First-principles data

Within LAK on r²SCAN geometries, a Zn atom (neighbours O at 1.91, 1.93, 2.02 and 2.32 Å; nearest metal Zn at 3.11 Å; 4.58 Å from the defect) at an O vacancy (charge +1; the missing O was bonded to 2 Ga and 1 Zn; nearest metals Ga at 1.6 Å, Ga at 2.0 Å, Zn at 2.3 Å, Zn at 3.5 Å and Ga at 3.6 Å) in amorphous In-Ga-Zn-O (In:Ga:Zn = 1:1:2) (remark: not checked against measurements; a learned potential made the glass; the isotropic part lacks core polarization; this form is never the stable one in HSE06) is found to have a ⁶⁷Zn isotropic hf coupling of 7.8 MHz, a smallest-magnitude principal component of the zinc-67 hyperfine interaction of 6.8 MHz, a ⁶⁷Zn HFC tensor principal value of intermediate magnitude of 7.3 MHz and a principal ⁶⁷Zn hyperfine coupling constant of largest magnitude of 9.2 MHz.
The defect pair of silicon and off-center fluorine, each replacing one aluminum atom, in aluminum in Fm-3m, #225 (108-site supercell, 3.27 Å apart, on lattice sites 3.99 Å apart, sharing 2 host neighbours, F beside 3 Al) was studied in r²SCAN, where its change in relaxation volume upon pair formation equals 0.1 Å³, its greatest distance moved by a host atom equals 0.18 Å, its net Bader charge of silicon equals -1.63 e, its nearest Si–Al separation equals 2.75 Å, its off-center displacement of Si equals 0.03 Å and its net Bader charge of fluorine equals -1.04 e.